m-HfO2, N replacing O (NO), on the O site with 3 Hf neighbours at a mean 2.08 Å, net spin 1 μB at charge +4 and 0 μB at charge +3, in a metastable form at charge +4 | HISS (remark: it has rearranged away from the named sites; one charge is never the lowest (negative U); the host also self-traps holes; such values missed their lab check) | Eem^vert (h⁺ capture, initial q = +3): 0.18 eV | vertical photoionization energy for hole emission from charge state +4: 3.18 eV